Formula & Space group & Case & Method & Longest distance from K to its first shell of neighbours [Å] & Change in volume [%] \\
\hline
orthorhombic KLaHf$_2$O$_6$ & Amm2 & at 5 GPa & DFT (PBEsol) & 3.070 & -2.887 \\